Crystal & Functional & Remark & Result \\
\hline
P4/nmm CaHI (001) grown on R-3 CaSnO$_{3}$ (10-14), fit 2 & r²SCAN+rVV10 & - & work of separation W$_{sep}$ 0.284 J/m²; shortest interfacial contact distance 3.06 Å; interface dipole potential -0.356 eV \\
P-3m1 HfS$_{2}$ (0001) grown on P6$_{3}$/mmc MoTe$_{2}$ (0001), fit 2 & r²SCAN+rVV10 & - & work of separation W$_{sep}$ 0.293 J/m²; shortest interfacial contact distance 3.57 Å; interface dipole potential 0.549 eV \\
Fm-3m Pd (100) grown on Pnma SrGd$_{2}$O$_{4}$ (001) & r²SCAN+rVV10 & this method failed a lab check: work of separation & work of separation W$_{sep}$ 1.56 J/m² \\
Cmc2$_{1}$ Gd$_{3}$GaO$_{6}$ (110) grown on P6$_{3}$mc MgTe (11-20) & r²SCAN+rVV10 & - & work of separation W$_{sep}$ 0.889 J/m²; shortest interfacial contact distance 1.95 Å; interface dipole potential -1.71 eV \\
Fm-3m NaCl (100) grown on I4/mmm Ca$_{2}$ZnN$_{2}$ (001) & r²SCAN+rVV10 & - & work of separation W$_{sep}$ 0.326 J/m²; shortest interfacial contact distance 2.54 Å; interface dipole potential 0.267 eV \\
Au (001) deposited on YF$_{3}$ (010) & r²SCAN+rVV10 & this method failed a lab check: a work of adhesion's change between two substrates & work of separation W$_{sep}$ 0.380 J/m²; work of adhesion (lesser of the work of separation and twice the metal surface energy) 0.377 J/m²; angle of contact 137 ° \\
P6$_{3}$/mmc Ti$_{2}$InN (0001) grown on Fm-3m ThO$_{2}$ (111), fit 2 & r²SCAN+rVV10 & this method failed a lab check: work of separation & work of separation W$_{sep}$ 1.95 J/m² \\
Pm-3m NiAl (111) grown on R-3c Al$_{2}$O$_{3}$ (0001) & r²SCAN+rVV10 & this method failed a lab check: work of separation & work of separation W$_{sep}$ 1.60 J/m² \\
Fdd2 Ba$_{3}$P$_{4}$ (110) grown on F-43m ZnS (100) & r²SCAN+rVV10 & - & work of separation W$_{sep}$ 0.863 J/m²; shortest interfacial contact distance 2.25 Å; interface dipole potential -1.65 eV \\
Fm-3m Al (111) grown on I-42d AgGaTe$_{2}$ (110), fit 2 & r²SCAN+rVV10 & this method failed a lab check: work of separation & work of separation W$_{sep}$ 0.748 J/m² \\
P-3m1 Pd$_{3}$P$_{2}$S$_{8}$ (0001) grown on Pnma SrZnO$_{2}$ (100), fit 2 & r²SCAN+rVV10 & - & work of separation W$_{sep}$ 0.242 J/m²; shortest interfacial contact distance 2.72 Å; interface dipole potential 0.697 eV \\
F-43m GaAs (110) grown on Pm-3m KTaO$_{3}$ (110), fit 3 & r²SCAN+rVV10 & - & work of separation W$_{sep}$ 0.833 J/m²; shortest interfacial contact distance 1.92 Å; interface dipole potential 0.963 eV \\
Pnma Cr$_{3}$C$_{2}$ (001) grown on C2/m Ca$_{3}$V$_{2}$O$_{8}$ (100) & r²SCAN+rVV10 & this method failed a lab check: work of separation & work of separation W$_{sep}$ 1.78 J/m² \\
Im-3m Li(100) on Pm-3m FeNi3(100) & r²SCAN+rVV10 & - & work of separation W$_{sep}$ 2.50 J/m²; shortest interfacial contact distance 2.48 Å; contact potential difference V$_{CPD}$ -1.75 eV \\
P-4m2 HgCdTe$_{2}$ (001) [zincblende (100)] grown on P-4m2 CdZnTe$_{2}$ (100) [zincblende (110)] & r²SCAN+rVV10 & - & work of separation W$_{sep}$ 0.216 J/m²; shortest interfacial contact distance 2.85 Å; interface dipole potential -0.152 eV \\
Im-3m Na (110) grown on P2/c GdTaO$_{4}$ (001) & r²SCAN+rVV10 & this method failed a lab check: work of separation & work of separation W$_{sep}$ 0.567 J/m² \\
F-43m AlAs (110) grown on P4$_{2}$/mnm Bi$_{2}$MgO$_{6}$ (110) & r²SCAN+rVV10 & - & work of separation W$_{sep}$ 5.26 J/m²; shortest interfacial contact distance 1.70 Å; interface dipole potential -1.59 eV \\
I-43m Ca4Al6O13(100) on P4mm BaTiO3(100) & r²SCAN+rVV10 & - & work of separation W$_{sep}$ 1.57 J/m²; shortest interfacial contact distance 1.82 Å; interface dipole potential -1.33 eV \\
Pnma MgB$_{4}$ (001) grown on Pnma SnS (100) & r²SCAN+rVV10 & - & work of separation W$_{sep}$ 1.05 J/m²; shortest interfacial contact distance 2.28 Å; interface dipole potential 0.308 eV \\
Im-3m Na (100) grown on Fm-3m MgO (100) & r²SCAN+rVV10 & this method failed a lab check: work of separation & work of separation W$_{sep}$ 0.342 J/m² \\
F-43m AlSb (100) grown on P4$_{2}$/mnm FeGa$_{3}$ (001) & r²SCAN+rVV10 & - & work of separation W$_{sep}$ 2.16 J/m²; shortest interfacial contact distance 2.46 Å; interface dipole potential 1.22 eV \\
Cu (111) deposited on Sr-terminated SrHfO$_{3}$ (101) & r²SCAN+rVV10 & this method failed a lab check: a work of adhesion's change between two substrates & work of separation W$_{sep}$ 1.02 J/m²; work of adhesion (lesser of the work of separation and twice the metal surface energy) 1.02 J/m²; angle of contact 117 ° \\
Fm-3m PbSe(111) on R-3m MgAl2Se4(0001) & r²SCAN+rVV10 & - & work of separation W$_{sep}$ 0.170 J/m²; shortest interfacial contact distance 3.48 Å; interface dipole potential 0.202 eV \\
Fd-3m LiGa (111) grown on Pcca BiGaO$_{3}$ (001) & r²SCAN+rVV10 & this method failed a lab check: work of separation & work of separation W$_{sep}$ 1.39 J/m² \\
Fm-3m Al (110) grown on P2$_{1}$3 RhSi (110), fit 3 & r²SCAN+rVV10 & - & work of separation W$_{sep}$ 2.36 J/m²; shortest interfacial contact distance 2.37 Å; contact potential difference V$_{CPD}$ -0.893 eV \\
P-3m1 Ti2O(0001) on Fm-3m TiN(100) & r²SCAN+rVV10 & - & work of separation W$_{sep}$ 3.07 J/m²; shortest interfacial contact distance 2.04 Å; contact potential difference V$_{CPD}$ 1.88 eV \\
P6$_{3}$/mmc Pr (0001) grown on I-4 Zr$_{3}$Te (101) & r²SCAN+rVV10 & - & work of separation W$_{sep}$ 1.99 J/m²; shortest interfacial contact distance 2.97 Å; contact potential difference V$_{CPD}$ -0.0403 eV \\
Fm-3m LaSe (100) grown on F-43m BeS (100) & r²SCAN+rVV10 & this method failed a lab check: work of separation & work of separation W$_{sep}$ 0.890 J/m² \\
Fm-3m TiN (100) grown on P6$_{3}$/mmc BN (0001) & r²SCAN+rVV10 & this method failed a lab check: work of separation & work of separation W$_{sep}$ 0.470 J/m² \\
Pm-3m CsPbCl$_{3}$ (100) grown on I-4 ZnGa$_{2}$Se$_{4}$ (001), fit 2 & r²SCAN+rVV10 & - & work of separation W$_{sep}$ 0.799 J/m²; shortest interfacial contact distance 2.27 Å; interface dipole potential -1.85 eV \\
Pnma ThS$_{2}$ (011) grown on R-3c ZnCO$_{3}$ (10-14) & r²SCAN+rVV10 & - & work of separation W$_{sep}$ 0.794 J/m²; shortest interfacial contact distance 2.39 Å; interface dipole potential -0.0883 eV \\
Fd-3m LuRh$_{2}$ (111) grown on P6$_{3}$/mmc Ru (0001) & r²SCAN+rVV10 & - & work of separation W$_{sep}$ 4.92 J/m²; shortest interfacial contact distance 2.65 Å; contact potential difference V$_{CPD}$ 0.0526 eV \\